Calculated properties

In4Ga2PAs5 in Pm, #6, neutral Va_As center (site 3 of 5), 24-atom host supercell, chemical potentials taken from the elemental phases / SevenNet-0 (machine-learned potential) / E_form 1.79 eV
β-niobium subcarbide, (10-10)-oriented surface, slab thickness = 15.6 Å / PBEsol / γ_surf 3.29 J m⁻²